{"formula": "indium(I) selenide", "sg": "Cmcm, No. 63", "case": "on the lattice of In2Te", "xc": "DFT-HSE06", "remark": "without LO-TO splitting", "highest Γ-point phonon frequency [1/cm]": 108}
{"formula": "ordered AlP0.8As0.2", "sg": "R3m, No. 160", "xc": "DFT-PBEsol", "bulk modulus K [GPa]": 84}